| compound | symmetry | case | theory | remark | result | measured |
|---|---|---|---|---|---|---|
| PbZrO₃ | No. 99 | biaxial ε_∥ = -1.5%, (001) plane | PET-MAD-S 1.6 (machine-learned potential) | - | frequency of the lowest Γ-point optical mode (negative values denote imaginary frequencies) -47.28 cm^-1 | - |
| 1T-TiSe₂ | - | biaxial ε_∥ = +2%, (0001) plane | LDA | - | frequency of the lowest Γ-point optical mode (negative values denote imaginary frequencies) 142.8 cm^-1 | - |
| LiMg2Pt | Fm-3m | +1% biaxial strain in the (001) plane | revPBE | - | frequency of the lowest Γ-point optical mode (negative values denote imaginary frequencies) 146.1 cm^-1 | - |
| AlN | Fm-3m | +2% biaxial strain in the (111) plane, other dimensions held | PBEsol | - | frequency of the lowest Γ-point optical mode (negative values denote imaginary frequencies) 414.7 cm^-1; ⟨ε_∞⟩ 5.299; directionally averaged long-wavelength refractive index 2.302; n_e − n_o -0.027 | unstrained AlN (P63mc): electronic permittivity 4.6; unstrained AlN (wurtzite, P63mc): refractive index 2.15 (300 K, infrared) |
| SrTiO₃ | No. 99 | - | r2SCAN | - | frequency of the lowest Γ-point optical mode (negative values denote imaginary frequencies) -41.46 cm^-1 | - |
| RbKAu2 | Fm-3m | - | optB88-vdW | - | frequency of the lowest Γ-point optical mode (negative values denote imaginary frequencies) 41.12 cm^-1 | - |
| ZrS2 | - | sheet, on the lattice of TaS2 | PBE | - | frequency of the lowest Γ-point optical mode (negative values denote imaginary frequencies) 127.8 cm^-1 | - |
| MoSeTe | - | 2D slab | LDA | - | frequency of the lowest Γ-point optical mode (negative values denote imaginary frequencies) 136.9 cm^-1 | - |
| YLiOTe | No. 156 | - | MACE-MPA-0 (machine-learned potential) | - | frequency of the lowest Γ-point optical mode (negative values denote imaginary frequencies) 74.09 cm^-1 | - |
| Cd₂Hg₂S₃Se | No. 160 | - | Stillinger-Weber (force field) | - | frequency of the lowest Γ-point optical mode (negative values denote imaginary frequencies) 41.39 cm^-1 | - |
| cubic CsHgCl₃ | - | - | PBE+D3(BJ) | - | frequency of the lowest Γ-point optical mode (negative values denote imaginary frequencies) 36.28 cm^-1 | - |
| montroydite (HgO) | No. 62 | strained +1.5% in shear between [001] and [100] | PBE+D3(BJ) | - | frequency of the lowest Γ-point optical mode (negative values denote imaginary frequencies) 35.56 cm^-1; ⟨ε_∞⟩ 6.159; directionally averaged long-wavelength refractive index 2.482 | unstrained HgO (yellow, Pnma): refractive index 2.37 |
| HfZr3Se8 | P-3m1 | +0.8% biaxial strain in the (0001) plane | GFN1-xTB (tight binding) | doubtful: it relaxed to a cell whose proportions differ from the given one's by over 8% | frequency of the lowest Γ-point optical mode (negative values denote imaginary frequencies) 37.03 cm^-1 | - |
| ZrSe2 | - | sheet | r2SCAN | - | frequency of the lowest Γ-point optical mode (negative values denote imaginary frequencies) 110.8 cm^-1 | - |
| Se | No. 152 | - | PBE+D3(BJ) | - | frequency of the lowest Γ-point optical mode (negative values denote imaginary frequencies) 130.0 cm^-1 | - |
| In₂PI | No. 187 | - | LDA | - | frequency of the lowest Γ-point optical mode (negative values denote imaginary frequencies) -26.49 cm^-1 | - |
| ordered AlP₀.₅As₀.₅ | No. 160 | +1% uniaxial strain parallel to [0001] | PBEsol | - | frequency of the lowest Γ-point optical mode (negative values denote imaginary frequencies) 86.91 cm^-1; ⟨ε_∞⟩ 8.962 | - |
| GeSi3 | P-6m2 | -0.75% biaxial strain in the (11-20) plane | Tersoff (force field) | - | frequency of the lowest Γ-point optical mode (negative values denote imaginary frequencies) 85.31 cm^-1 | - |
| BaTiS2H2 | Pmm2 | - | PET-OMat-S (machine-learned potential) | - | frequency of the lowest Γ-point optical mode (negative values denote imaginary frequencies) 93.24 cm^-1 | - |
| GaAl₂PAs₂ | No. 119 | biaxial ε_∥ = +2%, (001) plane | GFN1-xTB (tight binding) | - | frequency of the lowest Γ-point optical mode (negative values denote imaginary frequencies) 66.32 cm^-1 | - |
| Cs₂WF₄Cl₂ | No. 123 | - | PET-MAD-S 1.6 (machine-learned potential) | doubtful: it relaxed to a cell whose proportions differ from the given one's by over 8% | frequency of the lowest Γ-point optical mode (negative values denote imaginary frequencies) 36.46 cm^-1 | - |
| HfNb₃O₈ | No. 71 | - | MACE-MPA-0 (machine-learned potential) | - | frequency of the lowest Γ-point optical mode (negative values denote imaginary frequencies) 69.32 cm^-1 | - |
| Zr3HfO8 | P-4m2 | +1.5% biaxial strain in the (001) plane | MACE-MPA-0 (machine-learned potential) | - | frequency of the lowest Γ-point optical mode (negative values denote imaginary frequencies) -60.93 cm^-1 | - |
| In2CuSn | P-3m1 | - | SevenNet-0 (machine-learned potential) | doubtful: it relaxed to a cell whose proportions differ from the given one's by over 8% | frequency of the lowest Γ-point optical mode (negative values denote imaginary frequencies) 14.57 cm^-1 | - |
| half-Heusler MgNiBi | - | under 2 GPa | PBE | - | frequency of the lowest Γ-point optical mode (negative values denote imaginary frequencies) 155.8 cm^-1 | - |
| B1 NaBr | - | biaxial ε_∥ = +1.2%, (001) plane | PBE | - | frequency of the lowest Γ-point optical mode (negative values denote imaginary frequencies) 113.9 cm^-1; ⟨ε_∞⟩ 2.814; directionally averaged long-wavelength refractive index 1.678; n_e − n_o -0.003 | unstrained NaBr (Fm-3m): refractive index 1.641 (at 589 nm, 298 K); unstrained NaBr (rocksalt, Fm-3m): electronic permittivity 2.6 (long-wavelength electronic) |
| Sn₂Ge₃SiN₈ | No. 8 | - | PET-OMAD-S (machine-learned potential) | - | frequency of the lowest Γ-point optical mode (negative values denote imaginary frequencies) 128.2 cm^-1 | - |
| SnSe | - | 2D slab, fixed GeSe cell | PET-OMat-S (machine-learned potential) | - | frequency of the lowest Γ-point optical mode (negative values denote imaginary frequencies) 25.52 cm^-1 | - |
| alpha-cristobalite SiO₂ | - | - | PET-OMAD-S (machine-learned potential) | - | frequency of the lowest Γ-point optical mode (negative values denote imaginary frequencies) 38.58 cm^-1 | - |
| Ni₂AlFe | No. 123 | - | PET-OMat-S (machine-learned potential) | - | frequency of the lowest Γ-point optical mode (negative values denote imaginary frequencies) 157.8 cm^-1 | - |
| WMo₃S₅Se₃ | No. 6 | strained +6.75% in shear between [010] and [001] | PBE+D3(BJ) | - | frequency of the lowest Γ-point optical mode (negative values denote imaginary frequencies) 20.43 cm^-1 | - |
| t-ZrO₂ | - | biaxial ε_∥ = +1.2%, (001) plane | rigid-ion Morse (force field) | doubtful | frequency of the lowest Γ-point optical mode (negative values denote imaginary frequencies) 407.1 cm^-1 | - |